| Crystal | System | Functional | Remark | Eth (thermochemical, 0 K) [eV] |
|---|---|---|---|---|
| the gas-phase ion-pair formation e⁻ + Zr(SiMe3)Cl3 → Zr(SiMe3)Cl2⁺ (rearranged) + Cl⁻ + e⁻ | - | B2GP-PLYP-D3(BJ)//ωB97X-D3(BJ) | not checked against measurements | 7.92 |
| gas-phase dissociative ionization e⁻ + TiCl4(NCMe) → TiCl3(NCMe) + Cl⁺ + 2 e⁻ | NCMe: acetonitrile | r²SCAN-D4//ωB97X-D3(BJ) | not checked against measurements | 16.49 |
| gas-phase dissociative ionization e⁻ + Pd(allyl)(NH2) → Pd(NH2)⁺ + allyl + 2 e⁻ | - | B2GP-PLYP-D3(BJ)//ωB97X-D3(BJ) | not checked against measurements | 10.89 |
| the gas-phase dissociative electron attachment e⁻ + InEt2 → InEt⁻ + C2H5 | - | ωB97M-V//ωB97X-D3(BJ) | not checked against measurements | 0.76 |
| gas-phase dissociative electron attachment e⁻ + SiH3CH2SiH2Me → SiH3CH2SiH2⁻ + CH3 | parent molecule: 1,3-disilabutane | B2GP-PLYP-D3(BJ)//ωB97X-D3(BJ) | not checked against measurements | 2.40 |
| gas-phase dissociative ionization e⁻ + ZnEt2(SMe2) → ZnEt(SMe2)⁺ + C2H5 + 2 e⁻ | - | r²SCAN-D4//ωB97X-D3(BJ) | not checked against measurements | 7.60 |
| Cl atom elimination from TiF2Cl upon gas-phase electron capture to leave the TiF2⁻ anion | - | r²SCAN-D4//ωB97X-D3(BJ) | not checked against measurements | 4.09 |
| gas-phase dissociative ionization e⁻ + In(CH2Ph)Cl2 → In(CH2Ph)Cl⁺ + Cl + 2 e⁻ | - | PBE0-D3(BJ)//ωB97X-D3(BJ) | not checked against measurements | 10.48 |
| ion-pair production in the gas phase (e + AlH(NCO) → Al(NCO)⁺ + H⁻ + e) | - | CCSD(T)//ωB97X-D3(BJ) | not checked against measurements | 9.96 |
| gas-phase dissociative electron attachment e⁻ + Ru(dmbd)(CO) → Ru(dmbd)⁻ + CO | dmbd: 2,3-dimethylbutadiene | PBE0-D3(BJ)//ωB97X-D3(BJ) | not checked against measurements | 2.06 |
| the gas-phase dissociative electron attachment e⁻ + V(O)H → VO⁻ + H | - | r²SCAN-D4//ωB97X-D3(BJ) | not checked against measurements | 1.54 |
| gas-phase ion-pair formation e⁻ + TiCpBr2 → TiBr2⁺ + Cp⁻ + e⁻ | - | B2GP-PLYP-D3(BJ)//ωB97X-D3(BJ) | not checked against measurements | 10.28 |
| formation of the NH3⁺/InH⁻ ion pair in electron collisions with free InH(NH3) molecules | - | ωB97M-V//ωB97X-D3(BJ) | not checked against measurements | 10.22 |
| IrCl3⁺ + Cl + 2e⁻ channel in electron ionization of gaseous IrCl4 | - | B2GP-PLYP-D3(BJ)//ωB97X-D3(BJ) | not checked against measurements; a ground state's spin is unsure | 11.52 |
| gas-phase dissociative electron attachment e⁻ + ClO3F → ClO2F⁻ (much stretched) + O | - | CCSD(T)//ωB97X-D3(BJ) | not checked against measurements | -0.15 |
| ion-pair production in the gas phase (e + CF3CHF → C2HF3⁺ + F⁻ + e) | parent molecule: 1,2,2,2-tetrafluoroethyl radical | ωB97M-V//ωB97X-D3(BJ) | not checked against measurements | 9.38 |